Computed values

formula & symmetry & case & functional & remark & result \\
\hline
titanium vanadium oxide TiVO$_{4}$ & P2$_{1}$ & - & r2SCAN+U & the magnetic order is undecided & magnetic moment 0.2 μB/atom \\
lithium nickel ruthenium oxide Li$_{3}$Ni$_{2}$RuO$_{6}$ & Fddd & (1 0 0) surface & r2SCAN+U & - & surface energy 1.1 J/m2 \\
WFeMnBa$_{4}$SbO$_{12}$ & P4$_{2}$mc & - & r2SCAN & - & largest atomic moment 4.02 μB; magnetisation 0.00 T; lead of parallel spins over the best other order -135 meV per magnetic atom \\
BaTiO & Cmcm & - & r2SCAN & - & density 4.31 g/cm³; cohesive energy 5.07 eV/atom; states at Fermi level 0.32 per eV per atom \\
Th3IrO4H5 & P4/mbm & - & r2SCAN+rVV10 & - & volume 11 Å³/atom \\
TlKGe$_{2}$Te$_{3}$ & P2$_{1}$3 & - & r2SCAN+rVV10 & - & density 5.59 g/cm³; energy above competing phases 100 meV/atom; cohesive energy 3.02 eV/atom \\
PtSr$_{5}$C$_{2}$S$_{2}$ & Cm & - & r2SCAN & - & density 4.19 g/cm³; energy above competing phases 115 meV/atom; cohesive energy 4.71 eV/atom; states at Fermi level 0.07 per eV per atom \\
AlScSiO$_{5}$ & P$\bar{1}$ & - & r2SCAN+rVV10 & - & magnetic moment 0.0 μB/atom \\
rhombohedral Cr$_{2}$S$_{3}$ & - & - & r2SCAN & - & bulk modulus 74 GPa \\
lithium copper aluminum telluride LiCu$_{5}$Al$_{6}$Te$_{12}$ & P222$_{1}$ & - & r2SCAN & - & shear modulus 25 GPa; Young's modulus 64 GPa \\
Nb-V-Mn compound Nb$_{2}$VMn$_{3}$ & R$\bar{3}$m & (02$\bar{2}$1) surface & r2SCAN & - & surface energy 2.4 J/m2 \\
La-Pt-Au compound La$_{3}$Pt$_{2}$Au$_{4}$ & P$\bar{6}$2m & - & r2SCAN & - & density 12.76 g/cm³; energy above competing phases -24 meV/atom; cohesive energy 5.11 eV/atom; states at Fermi level 0.48 per eV per atom \\